Calculated properties

PBE+D3(BJ) predicts that a neutral As vacancy (3-fold site) in As2S3 in C2/m (30-atom cell) has an average displacement of first-nearest-neighbor atoms away from the defect site of 0.085 Å and a largest displacement magnitude among host-lattice atoms of 0.272 Å.

r2SCAN meta-GGA predicts that a neutral Nb vacancy defect in IrNb3 in #223 (32-atom supercell) has an average displacement of first-nearest-neighbor atoms away from the defect site of -0.029 Å and a largest displacement magnitude among host-lattice atoms of 0.157 Å.

PBE+D3(BJ) predicts that a neutral W vacancy defect (next to 3 S and 3 Te) in ordered WS1.5Te0.5 in #156 (24-atom supercell) has an average displacement of first-nearest-neighbor atoms away from the defect site of -0.040 Å and a largest displacement magnitude among host-lattice atoms of 0.303 Å.

r2SCAN+D3(BJ) predicts that a neutral Sn-on-Se antisite in 1T-Se2Sn in #164 (27-atom supercell) has an average displacement of first-nearest-neighbor atoms away from the defect site of -0.144 Å and a largest displacement magnitude among host-lattice atoms of 0.212 Å.

DFT-LDA predicts that a neutral O vacancy defect (4-fold site) in Ca2O8Pt3 in #166 (26-atom supercell) (remark: doubtful: the result may have an error that comes from the set-up or the analysis) has an average displacement of first-nearest-neighbor atoms away from the defect site of -0.115 Å.

DFT (PBEsol) gives a neutral Nb-on-Ge antisite (site 1 of 2) in Ge2NbO8Sc in #82 (24-atom supercell) an average displacement of first-nearest-neighbor atoms away from the defect site of 0.095 Å and a largest displacement magnitude among host-lattice atoms of 0.188 Å.

PBE+D3(BJ) predicts that a neutral Se vacancy (site 1 of 4) in HfSSe in P3m1 (36-atom cell) has an average displacement of first-nearest-neighbor atoms away from the defect site of 0.320 Å and a largest displacement magnitude among host-lattice atoms of 0.344 Å.

DFT (PBEsol) gives a neutral Al vacancy defect (next to 9 Al and 3 Ga) in ordered Ga0.2Al0.8 in #2 (35-atom supercell) an average displacement of first-nearest-neighbor atoms away from the defect site of -0.054 Å and a largest displacement magnitude among host-lattice atoms of 0.116 Å.

DFT (PBEsol) gives a neutral In vacancy defect (site 5 of 5) in ordered InP0.8As0.2 in #8 (30-atom supercell) an average displacement of first-nearest-neighbor atoms away from the defect site of -0.278 Å and a largest displacement magnitude among host-lattice atoms of 0.490 Å.

PBE+D3(BJ) gives a neutral Bi vacancy defect in BiSbTe3 in #160 (35-atom supercell) an average displacement of first-nearest-neighbor atoms away from the defect site of -0.084 Å and a largest displacement magnitude among host-lattice atoms of 0.150 Å.

DFT (PBE) predicts that a neutral Au vacancy defect in AuCuFe2Ni2 in #6 (36-atom supercell) has an average displacement of first-nearest-neighbor atoms away from the defect site of -0.068 Å and a largest displacement magnitude among host-lattice atoms of 0.134 Å.

DFT (PBE) gives a neutral V vacancy in Mg2BiVO6 in Pnma (40-atom cell) an average displacement of first-nearest-neighbor atoms away from the defect site of -0.139 Å and a largest displacement magnitude among host-lattice atoms of 1.362 Å.

DFT (PBE) gives a neutral Ta vacancy defect in ordered Ta0.5Nb0.5N in #25 (32-atom supercell) an average displacement of first-nearest-neighbor atoms away from the defect site of 0.114 Å and a largest displacement magnitude among host-lattice atoms of 0.148 Å.

DFT (PBE) gives a neutral Ti vacancy in Zr2TiPtSi4 in Pm (32-atom cell) an average displacement of first-nearest-neighbor atoms away from the defect site of -0.013 Å and a largest displacement magnitude among host-lattice atoms of 0.183 Å.

DFT (PBE) predicts that a neutral Sc vacancy defect (site 1 of 3) in InN7Sc6 in #71 (28-atom supercell) has an average displacement of first-nearest-neighbor atoms away from the defect site of 0.148 Å and a largest displacement magnitude among host-lattice atoms of 0.155 Å.

DFT (PBEsol) gives a neutral Sc-on-Al antisite in Sc2InAlN4 in P3m1 (32-atom cell) an average displacement of first-nearest-neighbor atoms away from the defect site of 0.107 Å and a largest displacement magnitude among host-lattice atoms of 0.144 Å.